Calculated properties

Task: estimate the GGA-PBEsol result for NbPt6Ni2 in C2/m.
Answer: lowest optical phonon at the zone centre (negative if imaginary) 100.7 cm⁻¹